Relaxed structures from a DFT study of an O dangling bond (backed by one Si) near the interface of SiO2 on the polar faces of 4H-SiC

They can include metastable forms and reference structures, such as a clean host or a free molecule. Learned potentials proposed many of the starting structures, and made any amorphous part.

A reaction's end (C91H9O63Si120, charge +1), relaxed in r2SCAN:
283
Lattice="11.0972 0 0 -0.4268 11.089 0 -0.8096 0.6209 25.9901" pbc="T T T"
C 4.063 4.633 0.5
C 4.935 1.631 0.642
C 3.173 7.623 0.624
C 7.962 1.039 0.732
C 0.974 5.299 0.722
C 6.16 6.861 0.696
C 8.278 9.026 0.696
C 10.853 0.111 0.755
C 1.888 2.38 0.753
C 10.015 3.049 0.777
C 7.034 3.888 0.773
C 9.185 6.065 0.809
C 0.185 8.287 0.797
C 5.306 9.814 0.775
C 2.32 10.558 0.75
Si 3.628 2.896 1.228
Si 2.755 5.851 1.165
Si 6.598 2.174 1.344
Si 5.741 5.128 1.29
Si 7.856 7.32 1.347
Si 4.88 8.083 1.328
Si 1.897 8.817 1.337
Si 7.035 10.32 1.265
Si 1.461 0.659 1.372
Si 0.607 3.576 1.377
Si 8.739 4.315 1.385
Si -0.224 6.583 1.429
Si 9.985 9.498 1.371
Si 4.035 11.04 1.356
Si 9.634 1.363 1.489
C 2.751 5.842 3.122
C 6.595 2.15 3.232
C 3.62 2.897 3.158
C 5.729 5.11 3.192
C 7.876 7.318 3.231
C 4.879 8.071 3.213
C 1.905 8.804 3.227
C 7.034 10.31 3.187
C 4.035 11.034 3.236
C 1.469 0.667 3.255
C 9.602 1.387 3.325
C 0.619 3.608 3.257
C 8.736 4.355 3.259
C -0.221 6.571 3.284
C 10.001 9.52 3.254
Si 5.31 3.386 3.838
Si 2.341 4.124 3.815
Si 7.439 5.593 3.85
Si 4.449 6.34 3.819
Si 1.497 7.071 3.846
Si 6.592 8.57 3.832
Si 6.171 0.428 3.856
Si 3.185 1.177 3.851
Si 0.211 1.894 3.915
Si 8.299 2.631 3.885
Si 10.445 4.843 3.886
Si 9.582 7.803 3.883
Si 3.607 9.306 3.86
Si 0.619 10.025 3.875
Si 8.726 10.75 3.893
C 5.311 3.381 5.742
C 2.342 4.125 5.732
C 7.441 5.596 5.745
C 4.453 6.343 5.727
C 1.492 7.074 5.746
C 6.589 8.565 5.735
C 6.168 0.417 5.753
C 3.183 1.173 5.758
C 0.2 1.897 5.793
C 8.296 2.631 5.769
C 10.442 4.849 5.769
C 9.584 7.807 5.769
C 3.606 9.304 5.758
C 0.62 10.03 5.773
C 8.723 10.755 5.777
Si 1.48 0.669 6.399
Si 9.578 1.395 6.383
Si 6.584 2.138 6.374
Si 3.611 2.893 6.382
Si 0.639 3.629 6.378
Si 8.726 4.361 6.37
Si 5.728 5.111 6.358
Si 2.761 5.844 6.378
Si -0.217 6.579 6.369
Si 7.863 7.327 6.36
Si 4.883 8.067 6.368
Si 1.906 8.799 6.387
Si 10.009 9.532 6.396
Si 7.013 10.278 6.392
Si 4.035 11.026 6.387
C 5.724 5.114 8.247
C 7.86 7.335 8.241
C 1.476 0.673 8.296
C 9.575 1.394 8.261
C 6.579 2.13 8.262
C 3.611 2.888 8.288
C 0.642 3.63 8.263
C 8.728 4.361 8.253
C 2.757 5.845 8.283
C -0.215 6.584 8.25
C 4.884 8.067 8.269
C 1.905 8.8 8.284
C 10.009 9.538 8.286
C 7.011 10.282 8.289
C 4.031 11.023 8.291
Si 10.035 3.111 8.85
Si 6.99 3.862 8.839
Si 9.159 6.117 8.83
Si 7.87 0.92 8.913
Si 4.88 1.655 8.938
Si 1.907 2.404 8.924
Si 4.031 4.612 8.917
Si 1.05 5.35 8.91
Si 6.162 6.834 8.89
Si 3.186 7.569 8.917
Si 0.195 8.304 8.902
Si 8.293 9.048 8.904
Si 5.305 9.787 8.922
Si 2.328 10.526 8.918
Si -0.666 11.269 8.908
C 10.045 3.1 10.718
C 6.98 3.853 10.696
C 9.157 6.124 10.684
C 7.871 0.926 10.831
C 1.903 2.412 10.841
C 4.034 4.614 10.832
C 1.048 5.348 10.828
C 6.162 6.834 10.794
C 3.189 7.572 10.83
C 0.189 8.299 10.799
C 8.291 9.049 10.805
C 5.304 9.788 10.835
C 2.32 10.53 10.817
C -0.672 11.278 10.81
C 4.876 1.654 10.875
Si 8.726 4.36 11.111
Si 1.466 0.68 11.416
Si 9.578 1.429 11.443
Si 5.767 5.097 11.397
Si -0.263 6.566 11.404
Si 7.877 7.303 11.396
Si 1.892 8.801 11.424
Si 10.008 9.544 11.402
Si 7.015 10.282 11.445
Si 6.6 2.169 11.454
Si 3.6 2.906 11.502
Si 0.599 3.628 11.451
Si 2.761 5.849 11.461
Si 4.897 8.064 11.47
Si 4.017 11.003 11.484
C 8.733 4.344 12.838
C 1.465 0.683 13.302
C 5.81 5.085 13.284
C -0.29 6.538 13.313
C 7.895 7.276 13.301
C 1.874 8.799 13.305
C 10.01 9.561 13.28
C 7.015 10.283 13.34
C 9.568 1.455 13.445
C 6.613 2.181 13.395
C 0.559 3.633 13.428
C 2.778 5.864 13.374
C 4.914 8.059 13.422
C 4.011 10.987 13.417
C 3.58 2.926 13.478
Si 7.628 5.446 13.811
Si 0.2 1.886 13.933
Si 8.34 2.89 13.894
Si 10.184 4.804 13.866
Si 4.55 6.303 13.939
Si 1.415 7.075 13.91
Si 9.589 7.816 13.865
Si 0.609 10.034 13.891
Si 8.719 10.775 13.94
Si 6.165 0.432 13.97
Si 3.164 1.159 13.97
Si 5.347 3.419 13.977
Si 6.656 8.531 13.98
Si 3.553 9.219 14.042
Si 2.249 4.202 14.051
C 8.713 4.412 15.166
H 1.255 7.151 15.358
O 9.537 7.957 15.5
O 6.056 0.433 15.591
O 2.936 1.054 15.617
O 5.517 3.629 15.614
O 4.785 6.167 15.573
O 6.987 8.581 15.617
O 0.67 10.192 15.554
O 8.743 10.535 15.581
O 0.395 1.627 15.726
O 1.988 4.47 15.673
O 3.313 8.961 15.667
Si 8.486 9.019 16.148
Si 1.584 0.469 16.266
H 8.69 4.459 16.252
H -0.334 1.772 16.446
Si 5.188 4.918 16.539
Si 6.252 0.746 17.143
Si 2.401 5.135 17.101
O 2.438 6.751 17.11
Si 3.083 8.243 17.117
O 7.544 1.729 17.27
O 3.879 4.569 17.426
O 4.95 1.511 17.744
O 6.272 5.282 17.679
O 8.759 8.986 17.719
O 10.098 1.751 17.812
O 4.546 8.179 17.783
O 6.082 10.414 17.884
O 1.2 11.499 17.868
O 2.095 9.113 18.074
O 1.492 4.568 18.318
Si 8.605 2.197 18.375
H -0.292 1.941 18.451
O 8.686 3.801 18.545
Si 5.575 9.067 18.642
O 8.952 6.501 18.706
Si 8.389 8.006 18.949
O 6.778 8.07 19.048
Si 1.482 10.299 18.984
Si 4.573 2.229 19.154
O 2.996 2.591 19.262
Si 5.874 5.062 19.278
O 5.488 3.503 19.459
Si 8.691 5.114 19.51
Si 1.896 3.703 19.643
O 8.245 1.415 19.736
H 4.818 5.957 19.737
O 0.048 10.024 19.66
O 4.834 9.543 19.98
O 0.504 2.983 20.131
O 7.22 5.268 20.161
O 2.498 10.662 20.201
O 4.969 1.15 20.278
O 9.037 8.597 20.292
O 9.814 4.878 20.638
Si 4.061 10.758 20.686
Si 10.091 9.681 20.847
O 2.435 4.636 20.867
Si 8.677 1.158 21.281
Si -0.514 3.604 21.281
O 9.271 10.989 21.333
O 9.52 2.481 21.701
O 1.053 6.683 21.746
O -0.213 9.012 22.081
O 7.34 0.938 22.173
Si 1.665 5.241 22.174
O 4.529 10.665 22.228
O 0.435 4.186 22.468
Si 0.205 7.619 22.766
Si 5.629 11.528 23.07
O 9.971 6.782 23.195
O 2.542 5.502 23.5
O 5.227 1.577 23.821
O 1.157 7.896 24.047
O 8.838 4.455 24.089
O 4.115 3.7 24.22
O 9.755 2.025 24.3
O 5.085 5.991 24.306
O 3.942 8.183 24.265
O 6.68 8.25 24.273
O 2.38 10.109 24.323
O 8.721 10.367 24.326
O 6.183 10.663 24.297
O 0.004 11.247 24.322
O 2.632 1.578 24.357
Si 9.588 5.873 24.473
Si 3.688 5.175 24.61
Si 4.081 2.204 24.75
Si 5.326 7.513 24.819
Si 2.448 8.558 24.767
Si 7.326 9.668 24.835
Si 1.503 11.318 24.898
Si 9.636 11.625 24.883
Si 8.797 3.119 25.041
O 7.443 2.141 25.322
O -0.092 5.663 25.281
O 8.545 6.761 25.348
H 0.997 3.012 25.647
H 6.257 4.496 25.668
H -0.645 8.862 25.691
H 4.463 10.445 25.673

A reaction's end (C91H9O63Si120, charge +1), relaxed in r2SCAN:
283
Lattice="11.0972 0 0 -0.4268 11.089 0 -0.8096 0.6209 25.9901" pbc="T T T"
C 4.048 4.619 0.5
C 4.917 1.618 0.639
C 3.157 7.608 0.62
C 7.946 1.024 0.728
C 0.958 5.285 0.719
C 6.144 6.846 0.693
C 8.262 9.011 0.693
C 2.303 10.543 0.749
C 10.836 0.095 0.753
C 1.872 2.366 0.751
C 9.999 3.035 0.776
C 7.019 3.873 0.771
C 9.17 6.05 0.807
C 0.169 8.272 0.795
C 5.29 9.799 0.775
Si 3.612 2.882 1.223
Si 2.74 5.837 1.16
Si 6.581 2.159 1.337
Si 5.724 5.114 1.285
Si 7.84 7.304 1.341
Si 4.864 8.068 1.322
Si 1.882 8.801 1.331
Si 7.019 10.304 1.259
Si 4.019 11.026 1.349
Si 1.445 0.645 1.366
Si 0.591 3.562 1.372
Si 8.724 4.3 1.38
Si -0.239 6.568 1.425
Si 9.969 9.483 1.365
Si 9.619 1.348 1.483
C 2.736 5.826 3.122
C 6.58 2.135 3.229
C 3.605 2.882 3.157
C 5.715 5.095 3.19
C 7.862 7.301 3.228
C 4.865 8.054 3.211
C 1.891 8.787 3.224
C 7.02 10.294 3.185
C 4.021 11.019 3.233
C 1.454 0.652 3.251
C 9.587 1.372 3.322
C 0.604 3.593 3.255
C 8.721 4.339 3.257
C -0.236 6.554 3.283
C 9.986 9.504 3.252
Si 6.157 0.413 3.848
Si 3.171 1.162 3.842
Si 5.295 3.371 3.832
Si 2.325 4.109 3.811
Si 7.424 5.577 3.846
Si 4.434 6.323 3.815
Si 1.482 7.054 3.843
Si 6.579 8.552 3.826
Si 0.196 1.879 3.908
Si 8.284 2.616 3.88
Si 10.43 4.827 3.883
Si 9.568 7.786 3.878
Si 3.593 9.289 3.852
Si 0.606 10.01 3.866
Si 8.712 10.735 3.886
C 6.156 0.403 5.748
C 5.297 3.365 5.741
C 2.325 4.109 5.732
C 7.428 5.577 5.746
C 4.44 6.324 5.727
C 1.476 7.055 5.748
C 6.579 8.545 5.734
C 3.171 1.157 5.751
C 0.187 1.882 5.789
C 8.282 2.616 5.768
C 10.427 4.832 5.77
C 9.571 7.789 5.767
C 3.594 9.285 5.751
C 0.609 10.014 5.766
C 8.711 10.741 5.773
Si 1.47 0.654 6.388
Si 9.566 1.383 6.377
Si 6.57 2.125 6.369
Si 3.596 2.878 6.375
Si 0.622 3.612 6.377
Si 8.713 4.345 6.369
Si 5.716 5.093 6.358
Si 2.748 5.826 6.375
Si -0.235 6.559 6.371
Si 7.854 7.306 6.361
Si 4.871 8.048 6.36
Si 1.894 8.781 6.376
Si 9.998 9.515 6.381
Si 7.001 10.26 6.379
Si 4.022 11.008 6.373
C 1.469 0.659 8.284
C 9.566 1.385 8.263
C 6.565 2.119 8.267
C 3.595 2.875 8.284
C 0.623 3.613 8.268
C 8.715 4.341 8.258
C 5.717 5.094 8.254
C 2.746 5.825 8.282
C -0.235 6.561 8.261
C 7.855 7.309 8.251
C 4.872 8.047 8.261
C 1.894 8.781 8.272
C 9.999 9.521 8.269
C 6.999 10.261 8.274
C 4.019 11.003 8.276
Si 7.858 0.897 8.888
Si 4.857 1.634 8.916
Si 1.893 2.391 8.922
Si 10.016 3.106 8.864
Si 6.989 3.85 8.852
Si 4.023 4.595 8.919
Si 1.042 5.331 8.911
Si 9.144 6.08 8.855
Si 6.149 6.817 8.886
Si 3.174 7.551 8.91
Si 0.185 8.286 8.887
Si 8.286 9.032 8.886
Si 5.292 9.767 8.907
Si 2.316 10.506 8.903
Si -0.671 11.249 8.88
C 6.983 3.837 10.73
C 9.14 6.071 10.737
C 7.86 0.9 10.805
C 1.888 2.405 10.842
C 10.023 3.095 10.756
C 4.033 4.598 10.839
C 1.042 5.329 10.826
C 6.152 6.82 10.788
C 3.177 7.554 10.822
C 0.18 8.283 10.777
C 8.287 9.035 10.78
C 5.291 9.768 10.818
C 2.308 10.509 10.797
C -0.665 11.252 10.775
C 4.84 1.628 10.851
Si 8.709 4.324 11.239
Si 1.466 0.665 11.407
Si 9.591 1.381 11.374
Si 6.555 2.127 11.377
Si 5.761 5.093 11.412
Si -0.259 6.556 11.392
Si 7.864 7.3 11.381
Si 1.88 8.785 11.415
Si 10.005 9.525 11.376
Si 7.001 10.253 11.423
Si 3.584 2.895 11.506
Si 0.592 3.621 11.48
Si 2.754 5.833 11.463
Si 4.883 8.046 11.464
Si 3.997 10.973 11.472
C 8.699 4.259 13.061
C 10.014 9.553 13.243
C 1.462 0.677 13.265
C 6.547 2.107 13.336
C 5.823 5.093 13.303
C -0.287 6.55 13.273
C 7.897 7.296 13.257
C 1.86 8.788 13.292
C 7.001 10.259 13.315
C 9.594 1.372 13.387
C 2.77 5.851 13.372
C 4.903 8.044 13.412
C 3.987 10.954 13.398
Si 8.274 2.595 13.536
C 3.583 2.914 13.478
C 0.542 3.637 13.455
Si 9.596 7.831 13.832
Si 10.228 4.882 13.94
Si 7.627 5.543 13.886
Si 4.535 6.295 13.944
Si 1.411 7.071 13.902
Si 0.608 10.04 13.887
Si 8.714 10.72 13.912
Si 6.124 0.365 13.96
Si 3.15 1.137 13.973
Si 0.224 1.872 14.003
Si 5.345 3.42 13.973
Si 6.646 8.518 13.962
Si 3.532 9.196 14.039
Si 2.243 4.191 14.069
H 1.234 7.132 15.35
C 8.897 5.176 15.365
O 9.556 8.002 15.458
O 0.652 10.202 15.532
O 8.713 10.533 15.548
O 6.042 0.443 15.569
O 2.935 1.02 15.6
O 5.58 3.623 15.596
O 4.782 6.148 15.569
O 6.992 8.555 15.59
O 0.399 1.64 15.656
O 1.979 4.469 15.679
O 3.303 8.924 15.652
H 8.621 4.186 15.76
Si 8.482 9.023 16.135
Si 1.512 0.529 16.235
H 9.059 5.84 16.208
Si 5.194 4.901 16.536
Si 6.223 0.745 17.14
H 10.416 1.754 17.143
Si 2.401 5.113 17.119
O 2.447 6.729 17.101
Si 3.069 8.232 17.123
O 7.464 1.773 17.283
O 3.881 4.525 17.395
O 4.894 1.461 17.74
O 6.274 5.283 17.663
O 8.757 8.96 17.696
O 4.538 8.176 17.776
O 6.081 10.396 17.841
O 1.209 11.492 17.83
O 10.008 1.508 17.983
O 2.074 9.093 18.065
O 1.504 4.564 18.343
Si 8.595 2.149 18.386
O 8.717 3.774 18.476
Si 5.577 9.061 18.627
O 8.954 6.48 18.674
Si 8.39 7.983 18.934
Si 1.469 10.313 18.949
O 6.778 8.057 19.023
Si 4.563 2.208 19.15
O 3.001 2.592 19.284
Si 5.893 5.033 19.265
O 5.5 3.476 19.411
Si 8.714 5.069 19.459
Si 1.886 3.685 19.672
H 4.837 5.925 19.736
O 0.054 10.008 19.651
O 8.121 1.461 19.771
O 4.855 9.55 19.969
O 7.247 5.227 20.129
O 0.535 2.969 20.204
O 2.505 10.659 20.163
O 4.976 1.149 20.286
O 9.04 8.58 20.27
O 9.821 4.854 20.605
Si 4.057 10.754 20.67
Si 10.077 9.69 20.819
O 2.431 4.643 20.888
Si 8.645 1.166 21.271
Si -0.519 3.589 21.287
O 9.231 10.985 21.29
O 9.504 2.474 21.713
O 1.04 6.696 21.749
O -0.249 9.024 22.077
O 7.334 0.926 22.208
Si 1.638 5.247 22.178
O 4.513 10.652 22.22
O 0.396 4.215 22.492
Si 0.179 7.632 22.755
Si 5.611 11.512 23.068
O 9.951 6.785 23.195
O 2.515 5.511 23.512
O 5.204 1.557 23.828
O 1.125 7.909 24.046
O 8.819 4.448 24.093
O 4.088 3.688 24.216
O 9.75 2.018 24.307
O 5.07 5.973 24.308
O 3.923 8.165 24.263
O 6.665 8.231 24.272
O 2.378 10.103 24.328
O 8.696 10.359 24.325
O 6.149 10.64 24.305
O -0.014 11.221 24.324
O 2.604 1.571 24.361
Si 9.577 5.865 24.464
Si 3.666 5.165 24.603
Si 4.057 2.192 24.743
Si 5.309 7.497 24.813
Si 2.429 8.547 24.759
Si 7.304 9.655 24.828
Si 1.485 11.304 24.894
Si 9.619 11.611 24.877
Si 8.784 3.108 25.036
O 7.431 2.126 25.32
O -0.106 5.65 25.279
O 8.537 6.752 25.349
H 0.981 2.999 25.645
H 6.241 4.483 25.666
H -0.66 8.845 25.69
H 4.448 10.429 25.672

A reaction's end (C91H9O63Si120, charge +1), relaxed in HSE06:
283
Lattice="11.0972 0 0 -0.4268 11.089 0 -0.8096 0.6209 25.9901" pbc="T T T"
C 4.061 4.633 0.513
C 3.169 7.624 0.639
C 7.965 1.047 0.745
C 4.939 1.632 0.658
C 0.971 5.299 0.734
C 6.157 6.863 0.714
C 8.275 9.033 0.713
C 10.853 0.115 0.778
C 1.889 2.381 0.773
C 10.016 3.051 0.802
C 7.034 3.89 0.791
C 9.185 6.068 0.816
C 0.184 8.29 0.816
C 5.308 9.817 0.79
C 2.32 10.561 0.77
Si 3.63 2.896 1.243
Si 2.753 5.851 1.181
Si 5.738 5.13 1.304
Si 4.878 8.086 1.342
Si 7.035 10.328 1.283
Si 1.462 0.662 1.393
Si 6.599 2.176 1.365
Si 0.609 3.578 1.398
Si 8.738 4.32 1.402
Si -0.224 6.584 1.447
Si 7.855 7.322 1.359
Si 1.896 8.819 1.355
Si 9.983 9.5 1.388
Si 4.037 11.043 1.372
Si 9.634 1.365 1.511
C 2.751 5.843 3.132
C 6.594 2.152 3.248
C 3.622 2.898 3.17
C 5.727 5.112 3.203
C 7.876 7.32 3.241
C 4.878 8.073 3.225
C 1.906 8.806 3.241
C 7.034 10.313 3.2
C 4.036 11.036 3.25
C 1.469 0.668 3.271
C 9.603 1.388 3.344
C 0.62 3.609 3.274
C 8.736 4.357 3.273
C -0.221 6.572 3.299
C 10 9.522 3.268
Si 5.309 3.388 3.848
Si 2.342 4.126 3.826
Si 4.448 6.342 3.828
Si 6.592 8.572 3.839
Si 6.171 0.429 3.867
Si 3.186 1.179 3.862
Si 0.211 1.895 3.928
Si 8.298 2.633 3.897
Si 10.445 4.844 3.898
Si 7.437 5.595 3.859
Si 1.498 7.072 3.856
Si 9.581 7.804 3.893
Si 3.607 9.307 3.87
Si 0.619 10.026 3.886
Si 8.726 10.75 3.905
C 5.311 3.382 5.749
C 2.343 4.126 5.738
C 4.452 6.344 5.732
C 6.589 8.566 5.739
C 6.168 0.417 5.76
C 3.183 1.174 5.765
C 0.2 1.897 5.802
C 8.296 2.632 5.777
C 10.442 4.85 5.777
C 7.441 5.597 5.75
C 1.493 7.074 5.752
C 9.583 7.808 5.776
C 3.606 9.305 5.765
C 0.621 10.03 5.781
C 8.722 10.755 5.785
Si 1.481 0.669 6.404
Si 9.578 1.396 6.386
Si 6.584 2.138 6.377
Si 3.612 2.894 6.387
Si 0.64 3.629 6.381
Si 8.726 4.362 6.373
Si 5.728 5.113 6.36
Si 2.762 5.845 6.382
Si -0.217 6.579 6.371
Si 7.863 7.329 6.362
Si 4.883 8.068 6.37
Si 1.907 8.799 6.39
Si 10.009 9.532 6.4
Si 7.013 10.278 6.396
Si 4.035 11.027 6.391
C 5.724 5.115 8.245
C -0.213 6.585 8.249
C 7.859 7.336 8.239
C 1.477 0.673 8.297
C 9.575 1.393 8.261
C 6.578 2.129 8.262
C 3.611 2.888 8.289
C 0.644 3.63 8.262
C 8.729 4.36 8.254
C 2.757 5.844 8.283
C 4.884 8.067 8.268
C 1.905 8.8 8.284
C 10.009 9.538 8.287
C 7.011 10.282 8.29
C 4.031 11.023 8.291
Si 10.037 3.109 8.845
Si 6.988 3.861 8.833
Si 9.16 6.119 8.822
Si 7.87 0.92 8.911
Si 4.88 1.654 8.937
Si 1.908 2.403 8.922
Si 4.032 4.611 8.915
Si 1.051 5.35 8.907
Si 6.162 6.834 8.886
Si 3.187 7.568 8.914
Si 0.196 8.303 8.899
Si 8.293 9.048 8.9
Si 5.305 9.786 8.92
Si 2.329 10.526 8.916
Si -0.666 11.268 8.905
C 10.048 3.097 10.709
C 6.979 3.851 10.686
C 9.159 6.124 10.673
C 7.871 0.925 10.825
C 1.904 2.412 10.836
C 4.035 4.612 10.825
C 1.049 5.346 10.821
C 6.162 6.834 10.786
C 3.19 7.57 10.823
C 0.19 8.298 10.792
C 8.291 9.048 10.798
C 5.304 9.787 10.829
C 2.321 10.529 10.812
C -0.672 11.277 10.803
C 4.875 1.653 10.87
Si 8.727 4.359 11.087
Si 1.466 0.679 11.405
Si 9.578 1.428 11.436
Si 6.6 2.169 11.445
Si 0.599 3.627 11.443
Si 5.768 5.096 11.384
Si 2.762 5.847 11.45
Si -0.262 6.564 11.392
Si 7.878 7.302 11.383
Si 1.893 8.799 11.413
Si 10.008 9.542 11.389
Si 7.015 10.281 11.434
Si 3.6 2.905 11.495
Si 4.898 8.063 11.461
Si 4.018 11.002 11.477
C 8.734 4.342 12.812
C 1.465 0.681 13.288
C 5.813 5.085 13.268
C -0.289 6.533 13.296
C 7.896 7.271 13.283
C 1.875 8.797 13.292
C 10.01 9.558 13.263
C 7.014 10.282 13.327
C 9.566 1.453 13.431
C 6.615 2.181 13.381
C 0.558 3.631 13.415
C 2.781 5.862 13.358
C 4.915 8.058 13.408
C 4.011 10.985 13.409
C 3.579 2.925 13.466
Si 10.182 4.801 13.842
Si 7.631 5.441 13.786
Si 9.59 7.812 13.844
Si 0.198 1.884 13.918
Si 8.341 2.891 13.869
Si 4.553 6.301 13.921
Si 1.416 7.071 13.892
Si 0.61 10.032 13.873
Si 8.72 10.769 13.923
Si 6.167 0.433 13.959
Si 3.162 1.157 13.957
Si 5.348 3.421 13.96
Si 2.249 4.202 14.036
Si 6.66 8.528 13.959
Si 3.553 9.216 14.029
C 8.714 4.41 15.131
H 1.257 7.144 15.34
O 9.54 7.947 15.475
O 0.669 10.189 15.532
O 6.065 0.445 15.579
O 2.928 1.051 15.6
O 5.519 3.634 15.593
O 4.789 6.164 15.552
O 6.993 8.572 15.591
O 8.745 10.52 15.56
O 0.392 1.619 15.708
O 1.984 4.474 15.656
O 3.313 8.956 15.653
Si 8.489 9.005 16.122
Si 1.58 0.461 16.246
H 8.694 4.458 16.216
H -0.327 1.775 16.424
Si 5.186 4.919 16.519
Si 6.249 0.748 17.134
Si 2.402 5.139 17.08
O 2.439 6.753 17.085
Si 3.078 8.244 17.104
O 7.545 1.718 17.277
O 3.877 4.573 17.4
O 4.951 1.517 17.733
O 6.262 5.278 17.664
O 8.756 8.963 17.692
O 10.101 1.777 17.799
O 4.533 8.193 17.785
O 1.197 11.481 17.847
O 6.066 10.415 17.87
O 2.08 9.101 18.058
O 1.502 4.583 18.305
H -0.297 1.977 18.44
Si 8.608 2.2 18.371
O 8.67 3.803 18.535
Si 5.571 9.073 18.637
O 8.944 6.494 18.711
Si 8.385 8.002 18.934
O 6.776 8.078 19.033
Si 1.48 10.289 18.97
Si 4.564 2.232 19.14
O 2.99 2.6 19.246
Si 5.861 5.061 19.261
O 5.474 3.505 19.447
Si 8.675 5.107 19.508
Si 1.898 3.717 19.63
O 8.268 1.422 19.737
H 4.806 5.959 19.718
O 0.057 10.021 19.664
O 4.849 9.552 19.982
O 0.505 3.002 20.111
O 7.202 5.265 20.148
O 2.506 10.65 20.178
O 4.954 1.155 20.263
O 9.037 8.6 20.267
O 9.788 4.856 20.64
Si 4.062 10.763 20.676
Si 10.092 9.671 20.84
O 2.438 4.643 20.857
Si 8.689 1.151 21.28
Si -0.51 3.598 21.273
O 9.265 10.971 21.329
O 9.551 2.457 21.706
O 1.059 6.675 21.759
O -0.225 8.989 22.073
O 7.345 0.944 22.165
Si 1.673 5.233 22.172
O 4.531 10.685 22.217
O 0.444 4.179 22.452
Si 0.209 7.61 22.775
Si 5.635 11.536 23.064
O 9.983 6.77 23.22
O 2.548 5.478 23.501
O 5.233 1.577 23.831
O 1.164 7.899 24.048
O 8.839 4.455 24.123
O 4.132 3.699 24.243
O 9.745 2.025 24.327
O 5.078 5.999 24.323
O 3.939 8.191 24.287
O 6.676 8.254 24.302
O 2.37 10.111 24.344
O 6.191 10.664 24.285
O 0.004 11.264 24.347
O 2.642 1.578 24.378
O 8.724 10.37 24.357
Si 9.591 5.87 24.499
Si 3.689 5.171 24.621
Si 4.091 2.203 24.765
Si 5.32 7.519 24.839
Si 2.444 8.562 24.783
Si 7.323 9.675 24.85
Si 1.503 11.325 24.92
Si 9.636 11.63 24.909
Si 8.796 3.119 25.071
O -0.096 5.668 25.313
O 7.444 2.145 25.359
O 8.552 6.759 25.372
H 0.997 3.009 25.669
H 6.255 4.498 25.687
H -0.646 8.867 25.712
H 4.468 10.448 25.688
